Computed values

crystal  functional  remark  energy barrier measured from the isolated adsorbed reactants [eV]
step in which adsorbed RuCl4 and adsorbed Si react to give adsorbed RuCl3 and adsorbed SiCl on Ru(0001)  r2SCAN+rVV10//rev-vdW-DF2  the same calculation in rev-vdW-DF2 missed its lab check; close to its periodic image, so may depend on the cell's size  1.11
adsorbed HI + adsorbed O → adsorbed OH + adsorbed I over Mo(111)  r2SCAN+rVV10//rev-vdW-DF2  the same calculation in rev-vdW-DF2 missed its lab check  0.41
surface reaction AlF(ads) + H(ads) → Al(ads) + HF(ads) on Rh(111)  RPBE//rev-vdW-DF2  only an estimate, as no saddle converged; the top lies below the separated reactants or products  2.27